Computed values

crystal	method	barrier height for holes going from the first layer to the second layer [eV]	calculated Eg(first layer) [eV]	calculated Eg(second layer) [eV]
KNbO3/Ba0.5Sr0.5Hf0.25Ti0.75O3 interface, pseudomorphic on KNbO3(001)	a dielectric-dependent hybrid + SOC	-0.0628	2.89	3.50